{"formula": "tetragonal CaRu2GeAs", "sg": "I4mm, No. 107", "xc": "r²SCAN+rVV10", "formation energy from the elements [eV/atom]": -0.7}
{"formula": "orthorhombic NaCdF3", "sg": "Pnma, No. 62", "xc": "r2SCAN", "formation energy from the elements [eV/atom]": -2.6}
{"formula": "hexagonal Ni2P", "sg": "P-62m, No. 189", "xc": "r2SCAN", "formation energy from the elements [eV/atom]": -0.5, "observed": "formation enthalpy -44 kcal/mol (298 K)"}
{"formula": "V3Ru2Ir4Ga3", "sg": "Imm2", "xc": "r2SCAN", "formation energy from the elements [eV/atom]": -0.5}